First-principles data

| formula | symmetry | system | theory | remark | surface energy γ [J/m2] |
|---|---|---|---|---|---|
| (010)-oriented Mg4ZrN4 surface | P-1, #2 | - | r2SCAN meta-GGA | - | 1.46 |
| (20-1)-oriented CaMg2(CO3)3 surface | Cc, #9 | - | r2SCAN meta-GGA | may be polar | 1.04 |
| IrTaO4 | P-421m | (111) surface | r2SCAN meta-GGA | may be polar | 1.83 |
| (10-11)-oriented Mn2Co4InSn surface | R-3m, #166 | - | r2SCAN meta-GGA | - | 1.58 |
| (100)-oriented WOCl4 surface | I4, #79 | - | r2SCAN+rVV10 | - | 0.14 |
| (21-30)-oriented BeAlAsTe surface | P63mc, #186 | - | r2SCAN meta-GGA | - | 0.68 |
| (1-10)-oriented TlCu3In6SiTe13 surface | P1, #1 | - | r2SCAN+rVV10 | - | 0.44 |
| (111)-oriented NaCl-type VH surface | - | - | r2SCAN meta-GGA | - | 2.15 |
| Ba2TiNb2WO12 | P1 | (01-1) surface | r2SCAN+rVV10 | - | 1.06 |
| (012)-oriented Zr2Co2SnTe surface | Pmc21, #26 | - | r2SCAN+rVV10 | - | 1.50 |
| (101)-oriented Sb3AsO6 surface | P21, #4 | - | r2SCAN meta-GGA | perhaps lowered by a distortion | 0.42 |
| TlLaS2 | R-3m | (0001) surface | r2SCAN+rVV10 | may be polar | 0.86 |
| Ra3SnO | Pm-3m | (221) surface | r2SCAN+rVV10 | - | 0.64 |
| (35-1)-oriented Hf4Zr6Ir9AuGe2Sb8 surface | Cm, #8 | - | r2SCAN+rVV10 | may be polar | 2.04 |
| (10-11)-oriented Pb4La4Ti7O24 surface | P3, #143 | - | r2SCAN meta-GGA | - | 1.07 |
| (10-10)-oriented Zn3GaO3N surface | P3m1, #156 | - | r2SCAN meta-GGA | may be polar | 1.42 |